Simulation summary

Crystal & Symmetry & Method & Heat of formation [eV per atom] & lab value \\
\hline
Ir2S3 & Pbcn & DFT-r2SCAN & -0.5 & formation enthalpy -234 kJ/mol \\